PaRbS3 [Pm-3m], sulfur monovacancy (V(S)), under the most favorable growth conditions for the defect by r²SCAN+rVV10 with HSE06 band edges (remark: further charges may be stable) → formation energy with Fermi level at valence band top (charge 0) 1.88 eV